| formula | space group | case | functional | ionization energy [eV] | experiment |
|---|---|---|---|---|---|
| stishovite (SiO2) | P42/mnm | (110) surface, 11.9 Å film | r2SCAN | 8.3 | SiO2 (amorphous): ionisation energy 9.4 eV |